crystal  symmetry  case  theory  remark  result
SrHfN₂O₈  P-3  -  r²SCAN  -  median of the energy distribution of optical transitions 10.26 eV
Pb₂SnTi₃O₉  Cmmm  -  mTASK  -  median of the energy distribution of optical transitions 6.573 eV
body-centered cubic Ag₃PO₄  -  [001] axis strained uniaxially by -1.6%  GGA-PBEsol  -  median of the energy distribution of optical transitions 6.475 eV; E_strain 0.631 meV/atom; axial stress under uniaxial loading (tensile positive) -0.893 GPa
PdTeO₃  P2₁/m  biaxially strained by +2% in the (001) plane  N12  -  median of the energy distribution of optical transitions 4.600 eV
InAl₃As₃P  Amm2  strained +4.5% in shear between [100] and [001]  r²SCAN  -  median of the energy distribution of optical transitions 4.712 eV; E_strain 7.876 meV/atom; shear component of the stress tensor 2.383 GPa
NaF5  I41/amd  at 10 GPa  GGA-PBEsol  -  median of the energy distribution of optical transitions 1.358 eV
SnTiO₃  R-3c  -  GGA-PBEsol  -  median of the energy distribution of optical transitions 4.407 eV; hole effective mass (harmonic mean over directions) 0.409 m₀
Xe  Fmmm  -  DD-r2SCANH  doubtful: the result may owe much to the strain of another method's geometry  median of the energy distribution of optical transitions 14.34 eV
zircon-type ScVO4  I41/amd  -  TPSS  -  median of the energy distribution of optical transitions 6.593 eV
InSiTe₃  P-31m  strained +4.5% in shear between [11-20] and [1-100]  r2SCAN+D3(BJ)  -  median of the energy distribution of optical transitions 3.595 eV; E_strain 5.532 meV/atom; shear component of the stress tensor 1.256 GPa
Mg₂PbZnTe₄  Pm  [100] axis strained uniaxially by +1.5%  GGA-PBEsol  -  median of the energy distribution of optical transitions 3.727 eV; E_strain 0.698 meV/atom; axial stress under uniaxial loading (tensile positive) 0.474 GPa
SnZr₂S₃Se₃  R3  -  rev-vdW-DF2  -  median of the energy distribution of optical transitions 2.399 eV
Zn₂Hg₂SSe₃  P-42₁m  -  GGA-PBEsol  -  median of the energy distribution of optical transitions 3.271 eV
TeSe₃O₈  Pm  [010] axis strained uniaxially by -1%  HSE06+BSE  -  median of the energy distribution of optical transitions 6.385 eV
pyrite-type ZnO₂  -  [110] axis strained uniaxially by +3%  TASK  -  median of the energy distribution of optical transitions 11.27 eV
SrPbHf2O6  Imm2  +1.5% biaxial strain in the (100) plane  r²SCAN  -  median of the energy distribution of optical transitions 7.448 eV; E_strain 6.290 meV/atom; avg. in-plane stress (+ = tension) 4.907 GPa
NaYSSe  R3m  -  HSE06+BSE  -  median of the energy distribution of optical transitions 5.650 eV
InSe  Pnnm  -  TASK  -  median of the energy distribution of optical transitions 4.304 eV
Mg₃BN₃  P4/mmm  biaxially strained by +2% in the (001) plane  mBJ  -  median of the energy distribution of optical transitions 8.748 eV
Au2CdSiSe4  Pmn21  -  GGA-PBEsol  -  median of the energy distribution of optical transitions 3.830 eV
AgZn₂GaO₄  Aem2  -  HSE  -  median of the energy distribution of optical transitions 8.359 eV
cyclohexasulfur (S)  -  biaxially strained by -2.25% in the (11-20) plane  optPBE-vdW  -  median of the energy distribution of optical transitions 5.234 eV; E_strain 2.008 meV/atom; avg. in-plane stress (+ = tension) -0.537 GPa
MgCd₃Se₂Te₂  Cmm2  -  mBJ  -  median of the energy distribution of optical transitions 5.570 eV
Bi₂InO₄F  C2/m  biaxially strained by -1.6% in the (001) plane  r²SCAN  -  median of the energy distribution of optical transitions 6.831 eV; E_strain 4.904 meV/atom; avg. in-plane stress (+ = tension) -3.249 GPa